Task: estimate the DFT (r2SCAN) result for HfHgGa2 in P4/mmm.
Answer: ΔEf -0.23 eV/atom

Q: What does rMS-RPBEl give for UNiP2 in P4/nmm (remark: doubtful: it includes the strain energy of another functional's geometry)?
A: The ΔEf is -0.70 eV/atom.

Task: estimate the DFT (PBEsol) result for NiAl2 in Fm-3m.
Answer: ΔEf -0.44 eV/atom

Q: What does DFT-LDA give for Na3LuCl6 in R-3?
A: The ΔEf is -2.14 eV/atom.

Q: What does DFT-LDA give for Sc2MnCdC in P4/mmm (remark: doubtful: it includes the strain energy of another functional's geometry)?
A: The ΔEf is -0.32 eV/atom.

Q: What does rSCAN give for Ti3As in Pm-3n (remark: doubtful: it includes the strain energy of another functional's geometry)?
A: The ΔEf is -0.56 eV/atom.

Task: estimate the hybrid DFT (HSE06) result for MgHg2Zn3Se6 in Pmm2.
Answer: ΔEf -0.76 eV/atom

Q: What does hybrid DFT (HSE06) give for RuIn3 in P4_2/mnm?
A: The ΔEf is -0.29 eV/atom.

Task: estimate the DFT (r2SCAN) result for SnSiC4N8 in P-43m (remark: doubtful: two programs disagree under PBEsol).
Answer: ΔEf 0.01 eV/atom

Task: estimate the PET-MAD-S 1.6 (machine-learned potential) result for AuCu3Sn4 in C2/m.
Answer: ΔEf -0.02 eV/atom

Q: What does HSE06+D3(BJ) give for PI5 in P4/nmm (remark: doubtful: it includes the strain energy of another functional's geometry)?
A: The ΔEf is -0.22 eV/atom.

Task: estimate the rVV10 result for Nb3VS8 in P-6m2.
Answer: ΔEf -1.11 eV/atom

Task: estimate the PET-OMAD-S (machine-learned potential) result for Zr5NbSi4 in P4/m.
Answer: ΔEf -0.94 eV/atom

Task: estimate the HSE06+D3(BJ) result for TaWS2Se2 in Pm (remark: doubtful: it includes the strain energy of another functional's geometry).
Answer: ΔEf -0.91 eV/atom

Task: estimate the DFT (r2SCAN) result for GePb3 in Pmmn.
Answer: ΔEf 0.21 eV/atom

Q: What does WC give for Li2CaAsP in Fmm2 (ordered, space group Fmm2) (remark: doubtful: it includes the strain energy of another functional's geometry)?
A: The ΔEf is -0.86 eV/atom.

Task: estimate the BEEF-vdW result for Co6ZrSi4 in P-6m2 (remark: doubtful: it includes the strain energy of another functional's geometry).
Answer: ΔEf -0.60 eV/atom

Task: estimate the PET-OMat-S (machine-learned potential) result for Ni4BiSn2Sb in I4/mmm.
Answer: ΔEf 0.10 eV/atom

Task: estimate the SevenNet-0 (machine-learned potential) result for Sc4Ag2PdAl in R-3m.
Answer: ΔEf -0.52 eV/atom

Q: What does r2SCAN-L give for CaScAg2Ge2 in P-3m1 (remark: doubtful: it includes the strain energy of another functional's geometry)?
A: The ΔEf is -0.44 eV/atom.

Q: What does optPBE-vdW give for Ta4Ge3P in R-3m?
A: The ΔEf is -0.05 eV/atom.

Q: What does DFT (r2SCAN) give for Hf4Pt4AlInSb2 in I-4?
A: The ΔEf is -1.10 eV/atom.

Q: What does DFT (r2SCAN) give for CaPdGaGe in R3m?
A: The ΔEf is -0.63 eV/atom.

Task: estimate the DFT (r2SCAN) result for Na2LaReN4 in I-4.
Answer: ΔEf -0.75 eV/atom

Task: estimate the PET-OMat-S (machine-learned potential) result for SmS2 in P4/nmm (remark: doubtful: it includes the strain energy of another functional's geometry).
Answer: ΔEf -1.66 eV/atom

Q: What does DFT (r2SCAN) give for Ti4RuZn in P4/mmm?
A: The ΔEf is -0.38 eV/atom.

Q: What does DFT-LDA give for Cu4CdHgI8 in Amm2 (remark: doubtful: it includes the strain energy of another functional's geometry)?
A: The ΔEf is -0.51 eV/atom.

Q: What does MS-PBEl give for YIn3Ge4O14 in R-3m (remark: doubtful: it includes the strain energy of another functional's geometry)?
A: The ΔEf is -1.81 eV/atom.

Q: What does r2SCAN+D3(BJ) give for Sn3S5Te in P31m?
A: The ΔEf is -0.48 eV/atom.

Q: What does DFT (PBEsol) give for SrPd4O8 in R-3m (remark: doubtful: the cells may be in different spin or electronic states, so their differences needn't come from the stated change)?
A: The ΔEf is -0.84 eV/atom.

Q: What does SevenNet-0 (machine-learned potential) give for InB2Al2P5 in C2221?
A: The ΔEf is -0.23 eV/atom.

Task: estimate the vdW-DF-cx result for ZrTaGaC in P3m1 (remark: doubtful: it includes the strain energy of another functional's geometry).
Answer: ΔEf -0.74 eV/atom